Computed values

LaRh2Bi2 in P21/m was studied in hybrid DFT (HSE06), where its calculated band gap equals 0.00 eV.
Within hybrid DFT (HSE06), SrCdAsH in P6$_3$mc is found to have a calculated band gap of 1.82 eV.
Within DFT (r2SCAN), CrFe2Ir in I-4m2 is found to have a calculated band gap of 0.00 eV.
scheelite-type NaErW$_2$O$_8$ in I-4 was studied in hybrid DFT (HSE06) (remark: 4f levels left out), where its calculated band gap equals 5.34 eV.
B$_2$SO$_6$ in Ibam was studied in hybrid DFT (HSE06), where its calculated band gap equals 8.77 eV.
Within hybrid DFT (HSE06), C$_5$H$_7$N$_3$O$_2$S in P2$_1$/c is found to have a calculated band gap of 4.65 eV.
LaMo$_3$(BO$_3$)$_4$ in R32 was studied in hybrid DFT (HSE06), where its calculated band gap equals 3.97 eV.
C$_{15}$H$_{14}$N$_4$O$_6$ in P-1 was studied in hybrid DFT (HSE06), where its calculated band gap equals 2.19 eV.